| compound | symmetry | system | functional | remark | result |
|---|---|---|---|---|---|
| olivine-type NaErGeO4 | - | - | r²SCAN | - | highest infrared-active longitudinal optical mode frequency 861 1/cm |
| hexagonal RbCd(CO3)F | P-6c2 | electron carriers | HSE06 + spin-orbit coupling | - | S at carrier concentration 1e+18 cm⁻³ and T = 900 K -562 μV K⁻¹; S at carrier concentration 1e+19 cm⁻³ and T = 900 K -365 μV K⁻¹; S at carrier concentration 1e+20 cm⁻³ and T = 900 K -180 μV K⁻¹ |
| monoclinic RbAg3S2 | C2/m | electron carriers | r2SCAN + spin-orbit coupling | The undoped crystal's own electrons and holes change the coefficient by 10 μV/K or more up to 10¹⁸ per cm³ at 600 K and up to 10¹⁹ at 900 K, and the second set's often at heavier doping and lower temperature too. Those values hang on the gap, and on giving electrons and holes the same relaxation time. r2SCAN usually makes a gap too narrow. HSE06 gives these bands a gap of 1.15 eV | S at carrier concentration 1e+18 cm⁻³ and T = 600 K -400 μV K⁻¹; S at carrier concentration 1e+19 cm⁻³ and T = 600 K -223 μV K⁻¹; S at carrier concentration 1e+20 cm⁻³ and T = 600 K -84 μV K⁻¹ |
| tetragonal Sm3Si6N11 | P4bm | - | r²SCAN | without LO-TO splitting | ω_max(Γ) 1181 1/cm |